Computed values

amorphous HfO2 surface with OH at an areal density of 6.7 nm⁻², C atom (bonded to 3 H and N; one of 10 alike) of intact adsorbed Ta(NMe2)5, surface coverage 0.84 nm⁻²
functional: r2SCAN ΔSCF on r2SCAN+rVV10 geometries
remark: its lab check passed, but had no case like this; one small patch, and a learned potential made the glass; a bond of the surface opens
E_B(C 1s) (adsorbate-free surface E_vac = 0, calibrated to one experimental line): 290.00 eV